the Pd2YCa (311) surface (No. 225) was studied in PBE, where its surface energy γ equals 1.1 J/m².
Within HSE (33% exact exchange) defect energies in mass action, GaAs, doped with 10^16.91 cm⁻³ Be, grown at 650 °C with anion share 0.1 (remark: in holes, at the solubility limit) is found to have a log10 of the doping limit in cm⁻³ of 18.54.
Within r2SCAN, ZnPtCa (No. 62) is found to have a heat of formation of -0.9 eV per atom.
the (110) GaP substrate covered with 1 atomic planes of AlP followed by Ti was studied in PBEsol, where its decimal logarithm of the density of states at the middle of the band gap equals 14.41 per eV and cm² and its ideal work of separation equals 3.62 J/m².
Within r2SCAN, cubic perovskite rubidium magnesium trifluoride (No. 221) is found to have a mean atomic volume of 13 A^3/atom.
Within r2SCAN, Ba2RhTaO6 (P4/mmm) is found to have a shear elastic modulus of 109 GPa and an E of 271 GPa.
Within r2SCAN, YLiRb2F6 (No. 225) is found to have an E_ST (hole) of 1.70 eV and a hole polaron level depth (ε_pol − E_VBM) of 4.77 eV.
The (011) surface of CsTlF2 (Pmmn) was studied in r²SCAN+rVV10, where its surface energy γ equals 0.2 J/m².
Within r2SCAN, H in an interstitial position in ZrMg3 (No. 164) is found to have a H–host binding energy for a single guest atom of 0.63 eV, a volume change on inserting one H atom of 4.4 Å³ and a change in total magnetic moment of the cell on adding one H atom of 0.00 μB.
Experiment gives LaBi (Fm-3m) a formation enthalpy of -53 kcal/mol (NaCl type). rocksalt lanthanum monobismuthide was studied in PBEsol, where its heat of formation equals -1.1 eV per atom.
Within our DFT code (LDA), the Ca/H/Si(110) interface is found to have an n-type barrier height φ_Bn of 0.624 eV, a decimal logarithm of the density of states at the middle of the band gap of 14.63 per eV and cm² and an ideal work of separation of 2.35 J/m².
Within r2SCAN, Li13MgO10P (No. 81) is found to have a ρ_calc of 2.13 g/cm³, a decomposition energy ΔE_d (compound minus competing phases) of 135 meV/atom and a cohesive energy of the solid of 4.28 eV per atom.
H/Ge1Si3/H at an electron density of 1×10¹³ cm⁻² was studied in VASP (PBE, rigid bands), where its Stark shift of the band gap equals 118 meV, its V_gate equals 1.54 V and its SiO₂-equivalent thickness of the total gate capacitance equals 1.77 nm.
IrRh2Re (No. 194) was studied in r2SCAN, where its heat of formation equals -0.1 eV per atom.
Within PBE, Th2KSi6 (No. 191) is found to have a mean atomic volume of 22 A^3/atom.
the AgLiF6 (11-20) surface (No. 163) (atoms: as cut) was studied in r²SCAN+rVV10, where its semilocal ionisation potential IP = E_vac − E_V equals 7.41 eV and its electron affinity (semilocal DFT) equals 5.43 eV.
TaCeC2 (No. 62) was studied in r2SCAN, where its mean atomic volume equals 14 A^3/atom.
Ga18In18N36:Sr (10 nm thick) was studied in VASP (PBE+U), where its level position in the gap, E_t − E_VBM equals 0.7751 eV, its log₁₀ τ_SRH equals -8.89 s and its decimal logarithm of the internal quantum efficiency at 10 amperes per square centimetre equals -1.84 %.
the CdCu2I4 (001) surface (No. 121) was studied in optB86b-vdW, where its surface energy γ equals 0.3 J/m².
Within r2SCAN, ThCaN2 (No. 141) is found to have a mean atomic volume of 17 A^3/atom.
Within r2SCAN, Pt2O3Cl2 (No. 80) is found to have a mean atomic volume of 17 A^3/atom.
Within r2SCAN, yttrium oxide bromide (YOBr) (No. 166) is found to have an electronic contribution to the dielectric constant from r2SCAN of 3.58.
Within r2SCAN, Ni3Mn2Sb2 (No. 115) is found to have a maximum on-site magnetic moment of 3.88 μB, a μ_0M of 0.93 T, an absolute DOS spin polarization at E_F of 15 % and an energetic preference for ferromagnetism over the lowest-lying alternative ordering of 69 meV per magnetic atom.
SrMgH4 (Cmc21) was studied in rev-vdW-DF2, where its net spin moment equals 0.0 μ_B/atom.